Computed values

When Mg3MnSn2Br18 (magnesium manganese tin bromide) (P-1) is calculated with LAK, the net magnetic moment is 0.12 μB per atom.
We ran r2SCAN on In substituting for Al (next to 2 Ni and 6 Ru) in Ru6NiAl7 (R-3) (1 in 14) and found that its lattice constant a is 11.20 Å, its lattice constant c is 5.152 Å, its mean distance from the doped site to its 8 nearest neighbours is 2.630 Å and its change in volume per atom is 1.903 %.
When a neutral In vacancy (site 2 of 2) in RbScIn2Cl6 (R3) (30-atom cell, from the pure elements) is calculated with PBEsol, the formation energy is 0.67 eV.
When TiRhCoZn (F-43m) is calculated with PBEsol, the calculated band gap is 0.00 eV.